First-principles data

## ZrSb2 (I4/mcm), (110) surface
GGA-PBEsol results
surface energy γ: 1.1 J m-2

## K2Pb(OH)6 (potassium hexahydroxoplumbate(IV)) (R-3, no. 148)
HSE results
calculated band gap: 3.8 eV

## Y2Ni12P7 (P-6)
r2SCAN+rVV10 results
calculated density: 7.18 g/cm³
E_compound − E_competing phases: -15 meV atom⁻¹
cohesive energy per atom: 5.23 eV/atom
D(EF): 0.47 per eV per atom

## BMg2O5Sc (Pbam, no. 55)
QSGW results
calculated band gap: 9.6 eV

## K2La2AlNb2O10 (I4/mmm)
r²SCAN results
shear modulus μ: 60 GPa
Young's modulus: 154 GPa

## Ca3Ga3SbSi2O14 (P321)
r²SCAN results
calculated smallest direct gap: 4.49 eV

## (C6H8ON5)(NO3) (P-1)
r2SCAN+rVV10 results
shear modulus μ: 11 GPa
Young's modulus: 29 GPa

## wurtzite aluminum arsenide
r2SCAN+rVV10 results
net magnetic moment μ: 0.0 Bohr magnetons per atom

## C3MoTi2 (P63/mmc, no. 194)
r²SCAN results
net magnetic moment μ: 0.0 Bohr magnetons per atom

## AsCsSiTe (C2/c, no. 15)
r²SCAN results
E_form: -0.6 eV/atom

## As2Co3Ge (Pnma, no. 62), (011)-oriented surface
r²SCAN results
remark: on (011), nearest to Co
kinetic barrier to dissociative adsorption of H2 gas with the r2SCAN meta-GGA: 0.08 eV

## MgO2Se2Y2 (R-3m, no. 166), (01-15)-oriented surface
r2SCAN+rVV10 results
ionization potential (IP): 5.2 eV